DFT results

Sr2Pd6As (strontium palladium arsenide) in C2/m
functional: DFT-r2SCAN
absorption cross section per unit volume of a small sphere in water from 400 to 700 nm: 21 μm²/μm³
absorption cross section per unit volume of a small sphere in water from 700 to 1350 nm: 6.8 μm²/μm³

intermetallic BaLa3Mg4 in Pmmm
functional: DFT-r2SCAN
absorption cross section per unit volume of a small sphere in water from 400 to 700 nm: 23 μm²/μm³
absorption cross section per unit volume of a small sphere in water from 700 to 1350 nm: 5.9 μm²/μm³

intermetallic Mg5Zn6Al in Immm
functional: DFT-r2SCAN
absorption cross section per unit volume of a small sphere in water from 400 to 700 nm: 6.1 μm²/μm³
absorption cross section per unit volume of a small sphere in water from 700 to 1350 nm: 1.1 μm²/μm³

PuSe (plutonium selenide) in R-3m
functional: DFT-r2SCAN
absorption cross section per unit volume of a small sphere in water from 400 to 700 nm: 26 μm²/μm³
absorption cross section per unit volume of a small sphere in water from 700 to 1350 nm: 7.6 μm²/μm³

Sc2CoPd in Fm-3m
functional: DFT-r2SCAN
absorption cross section per unit volume of a small sphere in water from 400 to 700 nm: 22 μm²/μm³
absorption cross section per unit volume of a small sphere in water from 700 to 1350 nm: 5.8 μm²/μm³

intermetallic Y2RuAl3 in P6_3/mmc
functional: DFT-r2SCAN
absorption cross section per unit volume of a small sphere in water from 400 to 700 nm: 14 μm²/μm³
absorption cross section per unit volume of a small sphere in water from 700 to 1350 nm: 4.6 μm²/μm³

intermetallic Cu3Ga7 in Im-3m
functional: DFT-r2SCAN
absorption cross section per unit volume of a small sphere in water from 400 to 700 nm: 7.1 μm²/μm³
absorption cross section per unit volume of a small sphere in water from 700 to 1350 nm: 1.7 μm²/μm³

intermetallic Pd4Ag2Au3 in C2/m
functional: DFT-r2SCAN
absorption cross section per unit volume of a small sphere in water from 400 to 700 nm: 20 μm²/μm³
absorption cross section per unit volume of a small sphere in water from 700 to 1350 nm: 5.3 μm²/μm³

intermetallic Ca2Pd5Bi in I4mm
functional: DFT-r2SCAN
absorption cross section per unit volume of a small sphere in water from 400 to 700 nm: 19 μm²/μm³
absorption cross section per unit volume of a small sphere in water from 700 to 1350 nm: 5.4 μm²/μm³

ordered Sr0.5Ca0.5Zn5 in Pmmm
functional: DFT-r2SCAN
absorption cross section per unit volume of a small sphere in water from 400 to 700 nm: 12 μm²/μm³
absorption cross section per unit volume of a small sphere in water from 700 to 1350 nm: 5.7 μm²/μm³

ZnGa3Sb4 (zinc gallium antimonide) in I-42m
functional: r²SCAN+rVV10
absorption cross section per unit volume of a small sphere in water from 400 to 700 nm: 7.4 μm²/μm³
absorption cross section per unit volume of a small sphere in water from 700 to 1350 nm: 10 μm²/μm³

Ba3Pd2As3 (barium palladium arsenide) in Cmcm
functional: r²SCAN+rVV10
absorption cross section per unit volume of a small sphere in water from 400 to 700 nm: 14 μm²/μm³
absorption cross section per unit volume of a small sphere in water from 700 to 1350 nm: 5.2 μm²/μm³

Co2RhIr2 in P-3m1
functional: DFT-r2SCAN
absorption cross section per unit volume of a small sphere in water from 400 to 700 nm: 8.3 μm²/μm³
absorption cross section per unit volume of a small sphere in water from 700 to 1350 nm: 1.9 μm²/μm³

EuRu2Ge2 (europium ruthenium germanide) in I4/mmm
functional: DFT-r2SCAN
absorption cross section per unit volume of a small sphere in water from 400 to 700 nm: 16 μm²/μm³
absorption cross section per unit volume of a small sphere in water from 700 to 1350 nm: 7.8 μm²/μm³

Hf3O (hafnium oxide) in P6_322
functional: DFT-r2SCAN
absorption cross section per unit volume of a small sphere in water from 400 to 700 nm: 13 μm²/μm³
absorption cross section per unit volume of a small sphere in water from 700 to 1350 nm: 5.5 μm²/μm³

MnPd2Cu in P4/mmm
functional: DFT-r2SCAN
absorption cross section per unit volume of a small sphere in water from 400 to 700 nm: 13 μm²/μm³
absorption cross section per unit volume of a small sphere in water from 700 to 1350 nm: 5.8 μm²/μm³